| formula | symmetry | system | theory | remark | defect formation enthalpy ΔH_f [eV] |
|---|---|---|---|---|---|
| Sc₂HfIr₉ | P4/mmm, #123 | neutral Hf-on-Ir antisite (Hf_{Ir}) (site 2 of 4), supercell size: 24 atoms, reference: pure elements | PBEsol | - | -0.70 |
| TiNbWAl₉ | Cm, #8 | neutral Al-site vacancy (V_{Al}) (next to 8 Al, 1 Nb and 3 Ti), supercell size: 36 atoms, reference: pure elements | HSE06 | doubtful: it includes the strain energy of another functional's geometry | 2.70 |
| ordered In₀.₂Ga₀.₂Al₀.₆P | Cm, #8 | neutral P-site vacancy (V_{P}) (site 2 of 5), supercell size: 30 atoms, reference: pure elements | r2SCAN | - | 4.73 |
| ZrCuAl₂ | C2/m, #12 | neutral Zr-site vacancy (V_{Zr}) (20-fold site), supercell size: 36 atoms, reference: pure elements | PET-OMAD-S (machine-learned potential) | - | 3.21 |
| Nb₂VCN₂ | P3m1, #156 | neutral vanadium-site vacancy (v_{V}) (next to 6 N), supercell size: 48 atoms, reference: pure elements | PET-OMat-S (machine-learned potential) | - | 1.84 |
| TiTaCo4Pt2 | Pmm2 | neutral Co vacancy (site 1 of 4), 32-atom cell, from the pure elements | PBEsol | - | 2.07 |
| Si₂CGe | Cm, #8 | neutral Si-site vacancy (V_{Si}) (site 6 of 8), supercell size: 48 atoms, reference: pure elements | PET-OMat-S (machine-learned potential) | - | 2.83 |
| Sc2MoO6 | P42/mnm | neutral Mo vacancy, 36-atom cell, from the pure elements | PBEsol | doubtful | 13.20 |
| ordered PbSe₀.₅Te₀.₅ | C2/m, #12 | neutral Se-on-Pb antisite (Se_{Pb}) (site 1 of 2), supercell size: 36 atoms, reference: pure elements | PET-OMat-S (machine-learned potential) | - | 1.93 |
| ZrTaSn₂S₈ | P2/m, #10 | neutral S-site vacancy (V_{S}) (site 1 of 4), supercell size: 24 atoms, reference: pure elements | SG4 | doubtful: it includes the strain energy of another functional's geometry | 1.71 |
| GaAl₅N₅P | Cm, #8 | neutral Al-site vacancy (V_{Al}) (site 2 of 5), supercell size: 36 atoms, reference: pure elements | PBEsol+D3 | doubtful: it includes the strain energy of another functional's geometry | 2.28 |
| BaB₂SiSe₆ | P1, #1 | neutral Se-site vacancy (V_{Se}) (site 1 of 6), supercell size: 30 atoms, reference: pure elements | WC | doubtful: it includes the strain energy of another functional's geometry | 2.11 |
| HfTi₂Te₆ | - | neutral Ti-site vacancy (V_{Ti}) in a sheet, supercell size: 36 atoms, reference: pure elements | PET-OMat-S (machine-learned potential) | - | 3.56 |
| ordered Hf₀.₅Zr₀.₅Zn | P4/mmm, #123 | neutral Zn-on-Hf antisite (Zn_{Hf}), supercell size: 32 atoms, reference: pure elements | PBEsol | - | 0.71 |
| MgPb3SnS5 | Cm | neutral Mg interstitial, 30-atom cell, from the pure elements | PET-OMAD-S (machine-learned potential) | - | 0.60 |
| D019 Mg₃Y | P6₃/mmc, #194 | neutral H interstitial (Hᵢ), 24-atom simulation cell, Y-rich chemical potentials | r2SCAN | - | -0.51 |